DFT results

Within optB88-vdW, neutral antisite gallium on the chromium sublattice in CrGaAl$_2$ [#139] (32 atoms per supercell, pure elements as reference) (remark: doubtful: it includes the strain energy of another functional's geometry) is found to have an E$_f$ of 1.73 eV.